A surface Hf atom (bonded to 6 O, and to O of the adsorbate; 1.3 Å below the adsorbate-free surface's top heavy atom) beside intact adsorbed EtCOOH on clean m-HfO2(-111) (surface concentration Γ = 0.76 nm⁻²) was studied in r²SCAN+rVV10 (remark: at best metastable, as a reacted form is lower; a bond of the surface opens), where its min. Hf-O bond distance equals 2.03 Å, its longest Hf–O bond length equals 2.19 Å and its substrate–adsorbate bond distance d(Hf–O) equals 2.21 Å.